First-principles data

At the DD-PBE0 level, Ca4SeS5 (Cm) (on the lattice of Ba4SeS5) (remark: doubtful: a control may not isolate what it is meant to, or may not be quite as described) shows a calculated band gap of 2.98 eV.

According to r2SCAN, NiAsTe (Pmn2<sub>1</sub>) has a formation energy of -0.20 eV/atom.

According to HSE06, Si<sub>5</sub>C<sub>3</sub> (R3m) (+1% uniaxial strain along [0001]) has a density of states within about 0.2 eV of the Fermi level of 0.147 states/eV per atom, an energy relative to the unstrained cell of 1.791 meV/atom and a uniaxial stress, positive in tension of 4.378 GPa.

According to WC, ZnY3N (Pmmm) (on the lattice of MgY3N) has a density of states within about 0.2 eV of the Fermi level of 0.805 states/eV per atom.

At the DD-RSH-CAM level, BeSiN2 (I-42d) shows a calculated band gap of 7.41 eV.

At the PBEsol level, CoNiGe<sub>2</sub>Si<sub>2</sub> (R-3m) shows a bulk modulus of 153 GPa.

According to r2SCAN, Hf<sub>2</sub>AlC (R-3m) has a phonon-limited resistivity at 300 K of 17.3 μΩ cm.

According to rev-vdW-DF2, CaPdCu (Imma) (remark: doubtful: it includes the strain energy of another functional's geometry) has a formation energy of -0.52 eV/atom.

According to PBEsol, Li<sub>2</sub>HgGeS<sub>2</sub>Se<sub>2</sub> (C2) has a lowest optical phonon at the zone centre (negative if imaginary) of 45.68 cm⁻¹.

According to BLYP, CaPdAg<sub>4</sub> (F-43m) has a density of states within about 0.2 eV of the Fermi level of 0.286 states/eV per atom.

According to rMS-RPBEl, orthorhombic osmium diboride (at 1.5 GPa) has a density of states within about 0.2 eV of the Fermi level of 0.198 states/eV per atom.

At the HSE06 level, LaAgAu<sub>3</sub> (Imm2) shows a formation energy of -0.51 eV/atom.